First-principles data

optPBE-vdW run on ZrRuFeSi in F-43m, #216 (remark: doubtful: the gap is so narrow that the bands may be inverted) finished: hole conductivity effective mass (directional harmonic mean) = 0.205 m₀
HLE17 run on cubic spinel CdIn2O4, at 4 gigapascals (remark: doubtful) finished: hole conductivity effective mass (directional harmonic mean) = 2.865 m₀
GLLB-SC run on Pb3CdSeTe3 in Cm, #8, ε_biax = +2% in the (001) plane finished: hole conductivity effective mass (directional harmonic mean) = 0.359 m₀
r2SCAN+D3(BJ) run on C3H20N4Se10 in Fmm2, #42 (remark: doubtful) finished: hole conductivity effective mass (directional harmonic mean) = 2.729 m₀
GLLB-SC run on InAl5As3P3 in P3m1, #156 finished: hole conductivity effective mass (directional harmonic mean) = 0.326 m₀
r2SCAN+D3(BJ)-ATM run on C12H8AgN5O3 in C2, #5, at 1 gigapascals (remark: doubtful) finished: hole conductivity effective mass (directional harmonic mean) = 3.972 m₀
mBEEF run on Mg2TaN3 in C2/c, -1.5% uniaxial strain along [010] finished: hole conductivity effective mass (directional harmonic mean) = 0.605 m₀, ΔE vs. the undeformed cell = 1.184 meV atom⁻¹, uniaxial stress σ (positive in tension) = -1.815 GPa
MGGAC run on C8H6Se2 in P21/c, at 2 GPa finished: hole conductivity effective mass (directional harmonic mean) = 1.990 m₀
DFT-r2SCAN run on SrAg6F8 in R-3 (remark: doubtful) finished: hole conductivity effective mass (directional harmonic mean) = 6.061 m₀
DFT (LDA) run on wurtz-stannite MgCu2SiS4, ε_biax = +0.75% in the (100) plane finished: hole conductivity effective mass (directional harmonic mean) = 0.844 m₀
r2SCAN+rVV10 run on SiH3BrClF in Pnma, #62 (remark: doubtful) finished: hole conductivity effective mass (directional harmonic mean) = 3.288 m₀
vdW-DF-C09 run on SiH8 in I-4m2, #119, at 2 gigapascals finished: hole conductivity effective mass (directional harmonic mean) = 1.518 m₀